clean (0001) surface of hexagonal La2O3, C atom (bonded to O and 2 C, and to O of the surface) of intact adsorbed hexafluoroacetylacetone (enol), surface concentration Γ = 0.83 nm⁻²; r²SCAN+rVV10; C-O bond distance: 1.42 Å; d_min(C–C): 1.51 Å; d_max(C–C): 1.54 Å; C–O(surf) bond length: 1.40 Å; perpendicular height above the outermost heavy atom of the adsorbate-free substrate: 1.7 Å
hydroxylated β-Ga2O3(010) with 5.8 terminal and 5.8 bridging OH/nm², reaction O-GaMe2* + OH → O-GaMe(OH)* + Me (ligand's substitution by a radical; following O-H* + GaMe3 → O-GaMe2* + CH4; the grafted Ga is bonded to one O and one OH of the surface), A = 1.37 nm² per surface cell; r²SCAN+rVV10 (remark: an electron probably moves on adsorption; the surface has already gained unpaired spins); zero-point energy correction to the adsorption energy before reaction: 0.08 eV
zinc-blende GaAs (F-43m), Zn_Ga-Li_i associate, lowest-energy structure taken separately for each charge; DFT-r2SCAN; lowest principal elastic dipole moment at charge 0 (positive sign: defect expands the lattice): 2.9 eV; intermediate eigenvalue of the elastic dipole tensor in charge state 0 (positive for lattice expansion): 3.0 eV; largest eigenvalue of the defect force-dipole tensor at charge 0 (positive when the defect expands the lattice): 3.2 eV
perovskite SrTiO3 with 4 Pb for Sr in 8 formula units, one quasi-random cell, stress-free, space group P42mc, pseudocubic axes a ≤ b ≤ c; DFT-PBEsol (remark: not checked against measurements; the cell is polar, so this may be a frozen ferroelectric's response; omits the quantum motion that keeps real SrTiO3 non-polar; includes local shifts around the defects); P_ionic from formal oxidation states: 37.5 μC cm⁻²
Cl-covered Ge(001)-2×1, neutral S atom on Ge's site, 1.28 nm² cell; RPBE//r²SCAN+rVV10 (remark: r2SCAN+rVV10 missed its lab check; the dopant has lost some of that site's bonds); fourth-layer segregation energy between the dimer rows, referenced to the ninth layer, negative if favourable: -0.24 eV
amorphous Ga-Zn oxide (Ga:Zn = 5:1), Zn atom (neighbours O at 1.99, 2.01, 2.04, 2.06 and 2.36 Å; nearest metal Ga at 2.97 Å; 3.09 Å from the defect) at interstitial H (charge +1; as a hydroxyl; nearest metals Ga at 2.4 Å, Ga at 2.4 Å, Ga at 2.5 Å, Ga at 2.9 Å and Zn at 3.1 Å); HSE06 on r²SCAN geometries (remark: such values missed their lab check; a learned potential made the glass); electric quadrupole interaction constant C_Q(⁶⁷Zn): 12.0 MHz; asymmetry ηQ of the quadrupole coupling tensor: 0.23
monoclinic HfO2 (P21/c), Sn_Hf-Li_i associate, charge -1, atom: Li with 4 O at 1.83 to 1.98 Å, 4 Hf at 2.49 to 2.84 Å and 1 Sn at 2.65 Å, part of the defect; DFT-r2SCAN; ground-state Bader charge of Li: 0.82 e
ZnTe (F-43m), interstitial Fe; DFT-HSE06 (remark: a lower state may be missing; spin-orbit coupling matters here, and is left out; less sure for a partly filled d or f shell; a charge may not be stable; this method missed its lab check); E(+2/+1) - E_VBM: 0.29 eV; E_CBM - E(+2/+1): 2.04 eV
4H-SiC, O_C-V_C associate, h and k C sites, moment 0 μB for q = 0 and 1 μB for q = -1, metastable structure for q = 0; DD-r²SCAN (remark: from an extrapolated curve; such barriers missed their lab check, and real ones can be far lower); classical thermal barrier for electron capture from the 1D configuration-coordinate model, starting charge state 0: 0.00 eV
clean Ni(111), ordered monolayer of the phosphonic acid C11H26NO3P (R-PO(OH)2 → RPO3H* + ½ H2, R = 11-aminoundecyl), surface density 3.85 molecules per nm², 1 in each cell; BEEF-vdW on rev-vdW-DF2 geometries (remark: not checked against measurements; uncertain by about 0.2 μB); adsorbate-induced shift in the spin moment of the FM slab: 0.2 μB per molecule
dangling bond on an As atom bonded to one Al, one Ga and one In, near the interface of Al2O3 with As-terminated In0.5Ga0.5As(001), 1.0 Å into the In0.5Ga0.5As from interface 2, the lower As-terminated (001) face of In0.5Ga0.5As against Al2O3, total charge 0, reaction: As• + H2S → As-SH + H; RPBE (remark: one path at one site in one model; the released atom ends up bonded, not free; an end point may not be fully relaxed; the path dips below its start; the path dips below its end; not checked against measurements); reaction energy (negative = exothermic): 0.24 eV
wet chemical oxidation of the Ge-Si bond in SiGe (cluster model GeH(SiH3)F-SiH3) by HO2⁻ in water, 3 additional explicit water molecules, 1 M etchant, stepwise oxidation; PBE0-D3(BJ)/SMD//B3LYP-D4 (remark: this method missed its lab check; no saddle was found, so a constrained structure stands in for it); Gibbs energy of the first transition state relative to the separated reactants (25 °C): 26.3 kJ/mol
HfZrO4 (Pc), point defect N_O, at an O site coordinated by 2 Hf and 2 Zr (mean distance 2.19 Å), magnetic moment 1 μB in charge state 0 and 0 μB in charge state -1, metastable configuration in charge state 0; DD-r²SCAN (remark: one charge is never the lowest (negative U); such barriers missed their lab check, and real ones can be far lower); classical thermal barrier for electron capture from the 1D configuration-coordinate model, starting charge state 0: 1.89 eV; Marcus activation energy for electron capture by the defect in charge state 0: 1.94 eV
diamond cubic Si (Fd-3m), Zn on Si's site next to interstitial Ni, charge -1, spin 1/2, about Cs symmetry, nucleus: Si with 1 Ni at 2.32 Å, 3 Si at 2.33 to 2.36 Å and 1 Zn at 2.52 Å, 2.32 Å from the atom with the most spin, mean of 2 alike; DD-PBE0 on HSE06 geometries (remark: the isotropic part lacks core polarization); isotropic hyperfine constant a(²⁹Si): -32.4 MHz; axial spin-dipolar term b of the ²⁹Si A-tensor (A∥ = a_iso + 2b): -16.3 MHz
Ni2Si (Pnma), Fe impurity, chemical potentials bounded by the elemental phases or spontaneous vacancy formation, competing compounds not considered; PBEsol on r²SCAN geometries (remark: not checked against measurements); equilibrium activation energy for diffusion by the interstitial mechanism, relative to its most stable site (Ni-rich limit): 4.17 eV; equilibrium activation energy for diffusion by the interstitial mechanism, relative to its most stable site (Si-rich limit): 4.78 eV
molybdenite (MoS2) (P63/mmc), C_S-F_S associate, 2H polytype, at the measured lattice, charge 0, C3v symmetry, local vibrational mode: the highest of 2; DFT-r2SCAN; harmonic isotope shift ν(¹³C) − ν(¹²C) for substitution of the defect C atom: -21.3 cm⁻¹
Zn at the Σ5 (210)[001] symmetric tilt grain boundary in bcc W, substituting for W, 1.11 solute atoms per nm²; PBEsol + Landauer transport (remark: the same calculation in r2SCAN missed its lab check on pure metals' clean boundaries; may not be converged); added area-specific resistance vs. the undoped boundary: 0.060 fΩ m²; ASR (area-specific resistance): 1.39 fΩ m²; average electron reflection coefficient: 56.5 %; Landauer conductance per unit area: 0.4066 ×10¹⁵ S/m²
Al8SbAs7 (F-43m), point defect Cl_Sb, ordered phase of the alloy; r²SCAN with HSE06 band edges (remark: a charge may not be stable); ZPL energy for hole capture by the +1 charge state: 1.26 eV
the aqueous cleavage of the Si-Ge bond of SiH(OH)2-GeH3 (a cluster model of SiGe) by NH2O⁻, 3 further explicit waters, etchant at 1 mol/L, associative path; LC-ωPBE-D3(BJ)/SMD//B3LYP-D4 (remark: this method missed its lab check); ΔG of the product complex vs. separated reactants (25 °C): -98.2 kJ mol⁻¹
aqueous conversion of [TeOF(OH)2]⁻ (seesaw, singlet) to [TeF(OH)4]⁻ (square pyramidal, singlet), water in the balanced reaction taken as liquid; LC-ωPBE-D3(BJ)/SMD//B3LYP-D4 with no outer waters (remark: not checked against measurements); standard ΔG at 25 °C: 29.5 kJ mol⁻¹
Zr (P63/mmc), Fe substituting for Zr at an ⟨a⟩-type edge dislocation on the prismatic plane, slip vector 1/3⟨11-20⟩, slip plane (1-100), dislocation line parallel to [0001], linear defect density 1 per 10.2 Å; RPBE on PBEsol geometries (remark: the same calculation in r2SCAN missed its lab check in other metals); defect–dislocation interaction energy, with attraction counted as positive: 1.09 eV
RuAl(110)-supported Re_3 cluster (bare support), minimum-energy configuration found, non-reacted with the surface; RPBE (remark: the same calculation in r2SCAN+rVV10 missed its lab check); island binding energy per atom with respect to well-separated adatoms (> 0 if bound): 0.47 eV; reaction energy for cluster(N) → cluster(N−1) + isolated adatom, all adsorbed: 0.54 eV; energy per metal atom referenced to the bulk phase of the metal: 1.71 eV; mean adsorption energy per atom relative to free atoms (positive = exothermic): 5.34 eV
wurtzite AlN (P63mc), point defect Na_Al, charge +1, spin 3/2, about C3v symmetry, nucleus: Na with 4 N at 2.19 to 2.22 Å, part of the defect, 2.19 Å from the atom with the most spin; PBEsol on HSE06 geometries (remark: the isotropic part lacks core polarization); isotropic part of the sodium-23 hyperfine tensor: -13.0 MHz; ²³Na dipolar hyperfine coupling T (A∥ = a_iso + 2T): -1.93 MHz
InGaZnO4 (amorphous, quench rate = 270 K/ps), O atom (of those within 4 Å) whose 1s level changes most at an O vacancy (charge 0); r²SCAN with a full core hole (remark: such values missed their lab check; a learned potential made the glass; some sites may ionize in a larger cell; some sites aren't minima in HSE06; some sites include a lasting rearrangement of the glass); O K-edge NEXAFS centroid variability between sites (1 SD, n = 32): 0.24 eV; O K-edge XAS centroid (528–548 eV, 1 eV broadening, calibrated to the measured ZnO peak), averaged over the 3 sites bonded to 2 Ga and 1 Zn: 538.78 eV; O K-edge XAS centroid (528–548 eV, 1 eV broadening, calibrated to the measured ZnO peak, averaged over the 3 O sites bonded to 2 In, 1 Ga and 1 Zn): 538.64 eV; O K-edge XAS centroid (528–548 eV, 1 eV broadening, calibrated to the measured ZnO peak), averaged over the 3 sites bonded to 2 In and 2 Zn: 538.34 eV; site-averaged O K-edge XANES centroid for O coordinated by 3 In (4 sites, range 528–548 eV, broadening 1 eV, aligned to the experimental ZnO peak): 538.35 eV; O K-edge XAS centroid (528–548 eV, 1 eV broadening, calibrated to the measured ZnO peak, averaged over the 3 O sites bonded to 1 In, 1 Ga and 1 Zn): 538.60 eV
polar orthorhombic (Pca21) ZrO2 with Nd on 6.25% of the cation sites and compensating vacancies on 1.56% of the O sites, (111) film at -2% biaxial strain, one quasi-random Zr30Nd2O63 cell, uniform polarization reversal through the tetragonal structure; r²SCAN+rVV10 (remark: 4f levels left out); transition-state volume per cation: 33.97 Å3; computed electronic band gap (at the transition state): 3.92 eV
clean Rh(111), ordered monolayer of the phosphonic acid C6H2F5O3P (R-PO(OH)2 → RPO3H* + ½ H2, R = pentafluorophenyl), surface density 2.68 molecules per nm², 1 in each cell; optB88-vdW on rev-vdW-DF2 geometries (remark: not checked against measurements); per-molecule reaction energy ΔEr (from the uncoated surface and gaseous reactant, ΔEr < 0 favorable): -1.94 eV
amorphous gallium zinc oxide with an atomic Ga:Zn ratio of 1:5, Zn atom (with a share of the trapped electrons; neighbours O at 2.00, 2.05 and 2.12 Å; nearest metal Zn at 2.61 Å; 1.41 Å from the defect) at an O vacancy (charge 0; the missing O was bonded to 1 Ga and 3 Zn; nearest metals Zn at 1.4 Å, Zn at 1.8 Å, Zn at 1.9 Å, Ga at 3.0 Å and Zn at 3.4 Å); DFT-r2SCAN (remark: a learned potential made the glass; includes a lasting rearrangement of the glass); ns(defect) − ns(no defect) within the same atom's sphere: 0.05
O dangling bond (backed by one Si) with added OH near the interface of SiO2 on the polar faces of 4H-SiC, 3.3 Å into the amorphous SiO2 from interface 1, the Si face (0001) of 4H-SiC against SiO2; DFT-HSE06 (remark: one site in one model; the site was built around H, so may be tight; a lower structure may be missing; not checked against measurements); E_bind (>0 = bound) relative to free OH•, charge 0 before and after: 2.08 eV; binding energy (positive if bound) relative to a free OH radical (Fermi level at the VBM of 4H-SiC): 2.08 eV; binding energy (positive if bound) relative to a free OH radical (Fermi level at mid-gap of 4H-SiC): 1.60 eV; binding energy (positive if bound) relative to a free OH radical (Fermi level at the CBM of 4H-SiC): 0.04 eV
amorphous indium gallium oxide with an atomic In:Ga ratio of 2:1, O atom (bonded to 3 In; 3.50 Å from the defect) at interstitial H (charge +1; as a hydroxyl; nearest metals In at 2.3 Å, Ga at 2.4 Å, Ga at 2.7 Å, In at 3.0 Å and In at 3.2 Å); HSE06 on r²SCAN geometries (remark: such values missed their lab check; a learned potential made the glass); electric quadrupole coupling constant C_Q of the O-17 nucleus: 5.76 MHz
a bilayer of ZrSSe (S-Zr-Se from the bottom) on ZrSSe (Se-Zr-S from the bottom) in AcB CbA stacking, sites lettered from the bottom, anions in capitals; optB86b-vdW (remark: not checked against measurements); VBM relative to the vacuum level above: -5.945 eV; conduction band minimum relative to the top vacuum level: -5.496 eV
dissociation of adsorbed N2O into NO* and N* on Ru(0001) carrying 0.6 p-cymene per nm², 1.59 nm² cell, cymene: p-cymene; r²SCAN+rVV10//rev-vdW-DF2 (remark: the same calculation in rev-vdW-DF2 missed its lab check on clean surfaces' barriers; the clean surface's value is doubtful; the clean surface's cell may differ in width); ΔEa,app (covered − clean), with gas-phase reference states: -0.06 eV
TiN(111)/o-Hf0.5Zr0.5O2/TiN(111) capacitor, added Cl atom (bonded to 3 Ti at 2.46 to 2.60 Å and 2 Zr at 2.49 to 2.53 Å; 1.6 Å into the orthorhombic Hf0.5Zr0.5O2 from the electrode's outer plane that the polarization points towards) at Cl on O's site (1.6 Å into the orthorhombic Hf0.5Zr0.5O2 from the electrode's outer plane that the polarization points towards) in a stack; LAK ΔSCF on r²SCAN geometries (remark: atoms' shifts narrowly missed their lab check; one small model of the interface; includes a wider rearrangement of the stack; atoms move off their sites; the stack's own moments are left out; the oxide's binding energies are probably too high); Cl 2p3/2 BE (vs. EF, calibrated to one measured line): 201.25 eV